Computed values

| compound | space group | method | remark | result | experiment |
|---|---|---|---|---|---|
| rhombohedral Hg₂Zn₃S₄Te | R3m, no. 160 | r2SCAN meta-GGA | - | crystallographic density Dx 5.996 g cm⁻³; average nearest-neighbour interatomic distance 2.418 Å; lattice parameter a 4.019 Å; cell length c 50.69 Å; average first-shell bond length around the Hg site 2.635 Å | - |
| orthorhombic S | Cmcm, no. 63 | HSE06+D3 | - | crystallographic density Dx 2.065 g cm⁻³; average nearest-neighbour interatomic distance 1.861 Å; lattice parameter a 9.840 Å; unit-cell parameter b 5.450 Å; cell length c 3.845 Å; average first-shell bond length around the S site 1.861 Å | S (rhombic α, Fddd): density 2.07 g/cm³ (293 K) |
| orthorhombic Zr₂SeS | Aem2, no. 39 | DFT (PBEsol) | - | crystallographic density Dx 6.594 g cm⁻³; average nearest-neighbour interatomic distance 2.627 Å; lattice parameter a 7.267 Å; unit-cell parameter b 7.205 Å; cell length c 11.29 Å | - |
| hexagonal LuTi₃N₄ | P6₃/mmc, no. 194 | DFT (PBEsol) | - | crystallographic density Dx 7.731 g cm⁻³; average nearest-neighbour interatomic distance 2.133 Å; lattice parameter a 3.041 Å; cell length c 20.09 Å; ⟨d⟩ from the Lu site to its 6 NNs 2.291 Å | - |
| Cs4TaSb3N8 | P-4 | r2SCAN meta-GGA | - | crystallographic density Dx 5.940 g cm⁻³; average nearest-neighbour interatomic distance 2.261 Å; lattice parameter a 6.240 Å; cell length c 8.543 Å; ⟨d⟩ from the Sb site to its 4 NNs 1.984 Å | - |
| orthorhombic Fe₂PtCo₃Ir₂ | Pmmm, no. 47 | DFT (PBEsol) | - | crystallographic density Dx 14.95 g cm⁻³; average nearest-neighbour interatomic distance 2.532 Å; lattice parameter a 3.667 Å; unit-cell parameter b 3.701 Å; cell length c 7.106 Å; ⟨d⟩ from the Co site to its 12 NNs 2.566 Å | - |
| trigonal Cd₂Be₂SeTe₃ | P3m1, no. 156 | r2SCAN meta-GGA | - | crystallographic density Dx 5.371 g cm⁻³; average nearest-neighbour interatomic distance 2.515 Å; lattice parameter a 4.201 Å; cell length c 14.25 Å; ⟨d⟩ from the Be site to its 4 NNs 2.496 Å | - |
| tetragonal CaH₂ | P4₂/mnm, no. 136 | r2SCAN meta-GGA | - | crystallographic density Dx 1.482 g cm⁻³; average nearest-neighbour interatomic distance 2.241 Å; lattice parameter a 5.081 Å; cell length c 3.654 Å; ⟨d⟩ from the Ca site to its 6 NNs 2.262 Å | CaH2 (Pnma): density 1.9 g/cm³ (298 K) |
| Sn2Ta2O7 | C2/m | r2SCAN meta-GGA | - | crystallographic density Dx 7.680 g cm⁻³; average nearest-neighbour interatomic distance 1.951 Å; lattice parameter a 8.145 Å; unit-cell parameter b 6.888 Å; cell length c 5.491 Å; conventional-cell β 93.04 degrees | Sn2Ta2O7 (sukulaite, Fd-3m): density 8.33 g/cm³ (synthetic) |
| tetragonal NiV₂Si₂ | P4/mbm, no. 127 | r2SCAN meta-GGA | - | crystallographic density Dx 5.788 g cm⁻³; average nearest-neighbour interatomic distance 2.345 Å; lattice parameter a 5.967 Å; cell length c 3.493 Å; ⟨d⟩ from the Ni site to its 4 NNs 2.317 Å | - |
| tetragonal Ba₂LiAg₃Al₄ | P4̄m2, no. 115 | r2SCAN meta-GGA | - | crystallographic density Dx 4.992 g cm⁻³; average nearest-neighbour interatomic distance 2.851 Å; lattice parameter a 4.764 Å; cell length c 10.45 Å; average first-shell bond length around the Al site 2.701 Å | - |
| ScMn2Ge4 | I4/mmm | r2SCAN meta-GGA | doubtful: two programs disagree under PBEsol | crystallographic density Dx 6.390 g cm⁻³; average nearest-neighbour interatomic distance 2.666 Å | - |